Simulation summary

At the r2SCAN level, an O atom (bonded to 3 Ga at 1.89 to 1.91 Å) in amorphous In-Ga-Zn oxide (In:Ga:Zn = 1:3:6) (defect-free, quenched sample 4) (remark: such values missed their lab check; a learned potential made the glass) shows a ¹⁷O quadrupolar coupling constant C_Q of 5.76 MHz and a ηQ of 0.17. At the r2SCAN+rVV10 level, an 8-layer stack of BN in Ab Bc Ca Ab Bc Ca Ab Bc stacking (sites lettered from the bottom, anions in capitals) (remark: not checked against measurements) shows a layer 3 character of the conduction-band minimum (bottom layer = 1) of 0.00 %, a layer 4 character of the conduction-band minimum (bottom layer = 1) of 2 %, a layer 5 character of the conduction-band minimum (bottom layer = 1) of 10 %, a layer 6 character of the conduction-band minimum (bottom layer = 1) of 24 %, a layer 7 character of the conduction-band minimum (bottom layer = 1) of 37 % and a layer 8 character of the conduction-band minimum (bottom layer = 1) of 26 %. According to B2GP-PLYP-D3(BJ)//ωB97X-D3(BJ), the gas-phase dissociative ionization e⁻ + Nb(NtBu)(NEt2)3 → Nb(NEt2)3⁺ (rearranged) + NtBu + 2 e⁻ (remark: not checked against measurements) has a reaction threshold energy from thermochemistry at 0 K of 10.78 eV. At the ωB97M-V//ωB97X-D3(BJ) level, gaseous GeCl3Br (name: bromotrichlorogermane) shows a vertical ionization potential of 11.31 eV. At the r2SCAN-D4//ωB97X-D3(BJ) level, the gas-phase dissociative ionization e⁻ + ZrCpH → ZrCp + H⁺ + 2 e⁻ (remark: not checked against measurements; a ground state's spin is unsure) shows a reaction threshold energy from thermochemistry at 0 K of 16.66 eV. At the r2SCAN level, an O atom (bonded to 4 Zn; 3.51 Å from the defect) at an O vacancy holding two H (charge 0; as two H on metals; the missing O was bonded to 4 Zn; nearest metals Zn at 1.7 Å, Zn at 1.8 Å, Zn at 2.8 Å, Zn at 2.9 Å and Zn at 3.7 Å) in a-Ga-Zn-O (cation ratio Ga:Zn = 1:5) (remark: not checked against measurements; a learned potential made the glass; with the core hole its sign may differ) shows an O 1s XPS binding energy shift (initial-state approximation) referenced to the mean of all O sites in the defect-free film of 0.12 eV and an O 1s binding energy shift in the initial-state approximation, relative to the same atom without the defect of 0.12 eV. According to RPBE//rev-vdW-DF2, the reaction Ir(Cp)* + O* → Ir(cyclo[CCHCHCHCH])* + OH* on Ir(111) (remark: this method puts whole depositions too far uphill) has an energy of reaction with all species adsorbed separately of 1.60 eV. According to r2SCAN, an In atom (bonded to 5 O; 2.86 Å from the defect) at interstitial H (charge +1; as a hydroxyl; nearest metals In at 2.5 Å, In at 2.5 Å, In at 2.6 Å, In at 2.7 Å and In at 2.8 Å) in amorphous In2O3 (remark: such values missed their lab check, which had only other elements; a learned potential made the glass) has a ¹¹⁵In C_Q of -241 MHz and a ηQ of 0.16. At the PBEsol ΔSCF on r2SCAN+rVV10 geometries level, a surface Al atom (bonded to 4 O; 3.0 Å below the adsorbate-free surface's top heavy atom) beside reacted W(NtBu)2(NMe2)2 (turned into C12H31N4W (with H from the slab, on O)) on a-Al₂O₃ (7.2 OH/nm²) (coverage 0.45 per nm²) (remark: its lab check passed, but had no case like this; one small patch, and a learned potential made the glass; the surface is metastable, as it has a lower form; other products may be lower) shows an Al 2p3/2 core-level shift with respect to the substrate line of 0.19 eV. According to ωB97M(2)//PBE0-D3(BJ), the gas-phase reaction Ge(OEt)4 + H2S → Ge(OEt)3(SH) + EtOH (remark: not checked against measurements) has a heat of reaction at 298 K (ΔH, negative if exothermic) of -1.1 kJ/mol. According to r2SCAN+rVV10, atomic Cl adsorbed on fluorinated monoclinic HfO2(-111), with 18.3 F per nm² (coverage 0.76 per nm²) (remark: the surface is metastable, as it has a lower form; a bond of the surface opens) has a deformation energy of the surface of 0.31 eV, an adsorbate-surface interaction energy relative to the deformed fragments of -0.76 eV, an Ec^nl contribution to E_ads of -0.17 eV, a ΔE_ZPE on adsorption of 0.02 eV and a maximum adsorbate vibrational wavenumber (harmonic approximation) of 145 cm^-1. At the r2SCAN level, a Zn atom (neighbours O at 2.03, 2.04, 2.07 and 2.22 Å; H at 1.71 Å; nearest metal Zn at 3.08 Å; 1.71 Å from the defect) at interstitial H (charge -1; as H on metal; nearest metals Zn at 1.7 Å, In at 1.9 Å, Zn at 2.6 Å, Zn at 3.4 Å and Ga at 3.4 Å) in non-crystalline InGaZnO₄ (remark: such values missed their lab check; a learned potential made the glass; usually not the lowest form at this charge) shows a QCC C_Q for Zn-67 of 9.5 MHz and a ηQ of 0.58. According to LAK on r2SCAN geometries, an O atom (bonded to 2 In and 2 Zn at 2.01 to 2.21 Å) in a-In-Zn-O (cation ratio In:Zn = 1:1) (defect-free, quenched sample 4) (remark: such values missed their lab check; a learned potential made the glass) has a ¹⁷O quadrupolar coupling constant C_Q of -1.04 MHz. At the r2SCAN+rVV10 level, an unsupported 8-cation-layer Hf₀.₅Zr₀.₅O₂ (001) slab cleaved from the monoclinic P21/c phase (Hf and Zr in alternate planes, bare) (remark: not checked against measurements) shows a mean bond length of oxygen with 2 cation neighbours on the face of lower vacuum level E_vac of 2.03 Å, an average Bader charge of 2-fold cation-coordinated oxygen at the lower-vacuum-level surface of -1.27 e, a mean bond length of oxygen with 3 cation neighbours on the face of lower vacuum level E_vac of 2.05 Å, an average Bader charge of 3-fold cation-coordinated oxygen at the lower-vacuum-level surface of -1.28 e, a mean bond length of oxygen with 4 cation neighbours on the face of lower vacuum level E_vac of 2.24 Å and an average Bader charge of 4-fold cation-coordinated oxygen at the lower-vacuum-level surface of -1.37 e. At the PBEsol + defect scattering theory level, a Rh vacancy in Rh2 Si1 (Pnma) (the 4c Rh site whose nearest neighbor is Si at 2.47 Å) (remark: not checked against measurements) shows a direction-averaged residual resistivity per atomic percent in the dilute limit of 33.6 μΩ cm per at.%. At the ωB97M-V//ωB97X-D3(BJ) level, the gas-phase protolysis MoO2Cl2 + HN(CH3)2 → MoO2(N(CH3)2)Cl + HCl (remark: this method missed its lab check on transition metals' reaction enthalpies) shows a heat of reaction ΔH at 298 K of 8.5 kJ/mol, a Gibbs free energy of the products relative to the reactants at 100 °C and 1 bar of 16.0 kJ/mol, a Gibbs free energy of the products relative to the reactants at 200 °C and 1 bar of 18.2 kJ/mol, a Gibbs free energy of the products relative to the reactants at 300 °C and 1 bar of 20.2 kJ/mol and a Gibbs free energy of the products relative to the reactants at 400 °C and 1 bar of 22.2 kJ/mol. At the HISS level, an O vacancy near the interface of amorphous Al2O3 on amorphous InGa3Zn2O8 (4.9 Å into the amorphous InGa3Zn2O8 from interface 1, at a site bonded to 1 Ga + 1 In + 1 Zn) (remark: one site in one model; a metastable level in HSE06; the glass itself may hold the carrier; the same calculation in HSE06 missed its lab check) shows a trap energy ET − EV for the +1/0 transition, with respect to the a-InGa₃Zn₂O₈ valence band of 3.31 eV. According to ωB97M-V//ωB97X-D3(BJ), the gas-phase silylation Ru(Me-amd)2(CO)2 + SiH4 → Ru(Me-amd)(SiH3)(CO)2 + HMe-amd (HMe-amd: N,N'-dimethylacetamidine, Me-amd: N,N'-dimethylacetamidinate) (remark: not checked against measurements) has an activation enthalpy at 298 K relative to the separated reactants on the singlet surface of 53.8 kJ/mol. At the r2SCAN+rVV10 level, the reaction MoO2Br2 → MoOBr2* + O* on Co(0001) (clean surface) (0.84 nm² cell) (remark: this method missed its lab check on barriers; from a constrained structure, not a true saddle) shows a TS energy relative to separated reactants of -2.38 eV. At the RPBE//r2SCAN+rVV10 level, the reaction Si2H6(g) + H* → SiH3* + SiH4(g) (exchange with a surface group; the molecule's Si atom gives one of its own H atoms to the leaving group, and takes the surface's) at a surface Si atom on H-covered Si(111) (1.15 nm² cell) (remark: not checked against measurements; a higher saddle may lie on the way) shows an activation barrier relative to the adsorbed state of 1.74 eV, a transition state energy with respect to the isolated reactants of 1.93 eV, an activation energy of the reverse reaction starting from the adsorbed products of 1.90 eV and an overall reaction barrier, maximum energy rise from any state to a subsequent state, including product desorption of 1.93 eV. According to a collision-limit estimate on r2SCAN-D4//PBE0-D3(BJ), the gas-phase reaction Ta(tBu)Cl4 → TaCl4 + tBu (remark: not checked against measurements) has a log10 of an upper bound on the high-pressure rate constant in s⁻¹ at 200 °C of 2.4, a log10 of an upper bound on the high-pressure rate constant in s⁻¹ at 300 °C of 5.4 and a log10 of an upper bound on the high-pressure rate constant in s⁻¹ at 400 °C of 7.4. At the r2SCAN level, P incorporated on the Si sublattice in alpha-quartz silica (net spin 1 μB at charge 0 and 0 μB at charge -1, in a metastable form at charge 0) (remark: one charge is never the lowest (negative U); one vibration describes it poorly; such values missed their lab check) shows a Huang–Rhys factor S for relaxation in charge state 0 from the geometry of charge state -1 of 67, a ħω_eff, charge state q = 0, along the 0/-1 configuration coordinate of 44 meV, a Huang–Rhys factor S for relaxation in charge state -1 from the geometry of charge state 0 of 44, a ħω_eff, charge state q = -1, along the 0/-1 configuration coordinate of 48 meV and an emission bandwidth at 0 K for hole capture by a center of charge -1 of 0.53 eV. According to transition-state theory on HSE06-D3(BJ)//r2SCAN+rVV10, the etch step (*Si)2GeCl2 → the surface without it + GeCl2(g) (GeCl2 leaving; once the site has reacted with 1 Cl2) on Cl-terminated Si₀.₅Ge₀.₅(100)-(2×1) surface with one Cl per dimer atom (at a site where one Ge atom starts bonded to Cl at 2.14, Cl at 2.24, Si at 2.37, Si at 2.46 Å, 1.22 nm² cell) (remark: r2SCAN+rVV10 missed its lab check on barriers; a lower path may exist; includes the strain of a crowded layer; one random arrangement of the alloy) has a log10 of the rate constant of the barrier-crossing step at 25 °C, with k in s⁻¹ of -11.6, a log10 of the rate constant of the barrier-crossing step at 250 °C, with k in s⁻¹ of -0.8 and a log10 of the rate constant of the barrier-crossing step at 600 °C, with k in s⁻¹ of 4.9. According to RPBE//r2SCAN+rVV10, the ligand transfer Cl* + H(Me2amd) → Me2amd* + HCl (Me2amd = N,N'-dimethylacetamidinate), which hands Me2amd to a top Mg atom (originally bonded to 5 Cl) on MgCl₂(101̄4) slab (1.56 nm² cell) (remark: not checked against measurements; the product has a lower form) has a reaction energy ΔE = E(separated products) − E(separated reactants) of 1.34 eV and an energy of the desorbed gaseous product relative to its adsorbed state of -0.04 eV.